Calculated properties

BeZnSn2As4 (112) in I-4, No. 82
functional: r2SCAN+rVV10
remark: may be polar
surface energy σ: 0.96 J/m²

ZnBe3Se4 (100) in P-43m, No. 215
functional: r2SCAN
surface energy σ: 0.78 J/m²

Ga2AlAsTe3 in Cm, (010) surface
functional: r2SCAN
surface energy σ: 0.40 J/m²

CsYZnTe3 (130) in Cmcm, No. 63
functional: r2SCAN
surface energy σ: 0.26 J/m²

Ba6Ag2Zn (021) in Fmmm, No. 69
functional: r2SCAN
surface energy σ: 0.43 J/m²

hafnium titanate (HfTiO4) in P-1, No. 2, (001) surface plane
functional: r2SCAN
surface energy σ: 0.95 J/m²

NaMgBO3 (001) in C2/c, No. 15
functional: r2SCAN
surface energy σ: 1.14 J/m²

Pt2In3 (10-10) in P-3m1, No. 164
functional: r2SCAN+rVV10
surface energy σ: 1.28 J/m²

Y4Pd3Ga16 (102) in P4/mmm, No. 123
functional: r2SCAN
surface energy σ: 1.09 J/m²

DyFe5B2 (100) in Immm, No. 71
functional: r2SCAN
surface energy σ: 2.36 J/m²

Hg2BeTe3 (130) in Imm2, No. 44
functional: r2SCAN
surface energy σ: 0.23 J/m²

CaScO(BO3) in Pnma, No. 62, (010) surface plane
functional: r2SCAN
surface energy σ: 0.93 J/m²